Relaxed structures from a DFT study of a free-standing (101) film of 8 cation layers cut from polar orthorhombic (Pca21) Hf0.5Zr0.5O2; polar axis c, Hf and Zr in alternate planes, with 2 × (OH⁻ added on the positive face and H⁺ added on the negative face) per 37 Å² cell

They can include metastable forms, forms that only their symmetry keeps from distorting, and reference structures, such as a clean host or a free molecule. Many lattices were held, and may come from another functional. Learned potentials proposed many of the starting structures, and made any amorphous part.

A film (4 H, 8 Hf, 34 O and 8 Zr atoms), relaxed in r2SCAN+rVV10:
54
Lattice="5.0387 0 0 0 7.3042 0 0 0 30.5" pbc="T T F"
O 0.492 5.932 6.999
H 4.561 5.958 6.983
H 4.161 1.601 7.188
O 2.024 2.222 7.811
O 4.519 1.171 7.969
Zr 1.356 4.122 8.118
O 2.634 5.803 8.094
Hf 1.351 0.197 8.254
O 4.552 4.006 8.773
O 2.711 0.369 9.822
Zr 3.682 2.266 9.781
O 0.356 6.69 9.761
O 2.255 3.926 9.922
Hf 3.623 5.686 9.976
O 0.449 2.055 10.542
O 4.544 4.584 11.429
Zr 1.332 0.426 11.646
O 2.28 5.762 11.62
O 2.802 2.049 11.695
Hf 1.312 3.766 11.894
O 4.519 0.037 12.32
O 0.567 2.366 13.156
Zr 3.726 5.693 13.321
O 2.249 0.093 13.548
O 2.811 3.731 13.485
Hf 3.738 1.756 13.641
O 0.579 5.046 13.717
O 4.593 0.388 14.965
Zr 1.402 3.774 15.147
O 2.869 5.482 15.293
O 2.329 1.783 15.362
O 4.561 3.051 15.503
Hf 1.421 7.169 15.475
O 0.549 5.49 16.37
Zr 3.811 1.818 16.926
O 2.326 3.566 17.124
Hf 3.792 5.163 17.136
O 2.905 7.105 17.245
O 0.621 0.917 17.34
O 4.681 3.476 18.096
Zr 1.57 7.28 18.861
O 2.867 1.788 18.971
Hf 1.374 3.287 19.009
O 2.368 5.2 19.038
O 4.892 6.064 19.004
O 0.606 1.446 19.996
Zr 3.781 5.347 20.45
O 0.067 3.83 20.78
O 3.07 7.201 20.837
Hf 3.917 1.845 20.866
O 2.556 3.523 21.05
H 1.632 3.586 21.412
O 4.242 1.638 22.783
H 3.809 1.208 23.517

A film (4 H, 8 Hf, 34 O and 8 Zr atoms), relaxed in r2SCAN+rVV10:
54
Lattice="5.0387 0 0 0 7.3042 0 0 0 28.8" pbc="T T F"
O 0.422 5.94 7.011
H 4.492 5.966 6.996
H 4.121 1.635 7.198
O 1.951 2.232 7.813
O 4.452 1.182 7.979
Zr 1.293 4.132 8.126
O 2.57 5.812 8.096
Hf 1.288 0.208 8.257
O 4.49 4.015 8.786
O 2.645 0.381 9.823
Zr 3.616 2.274 9.792
O 0.285 6.717 9.77
O 2.194 3.934 9.929
Hf 3.56 5.697 9.98
O 0.368 2.081 10.586
O 4.494 4.629 11.446
O 2.22 5.782 11.617
Zr 1.27 0.427 11.657
O 2.713 2.061 11.697
Hf 1.249 3.787 11.913
O 4.467 0.087 12.365
O 0.482 2.463 13.226
Zr 3.665 5.706 13.338
O 2.757 3.764 13.474
O 2.196 0.12 13.55
Hf 3.659 1.785 13.633
O 0.525 5.133 13.765
O 4.547 0.535 15.037
Zr 1.362 3.832 15.181
O 2.296 1.847 15.333
O 2.83 5.51 15.291
Hf 1.384 7.222 15.502
O 4.513 3.246 15.642
O 0.542 5.596 16.466
Zr 3.798 1.839 16.91
O 2.3 3.564 17.141
Hf 3.759 5.173 17.177
O 2.833 7.121 17.197
O 0.587 1.021 17.348
O 4.676 3.584 18.259
Zr 1.472 7.213 18.832
O 2.849 1.697 18.901
Hf 1.422 3.334 19.037
O 2.395 5.207 18.997
O 4.719 6.221 19.047
O 0.545 1.639 20.017
Zr 3.747 5.387 20.575
Hf 3.749 1.468 20.679
O 2.464 7.118 20.726
O 0.645 4.441 20.829
O 3.131 3.343 21.047
H 0.886 3.921 21.602
H 0.563 7.028 21.804
O 4.631 7.042 21.792
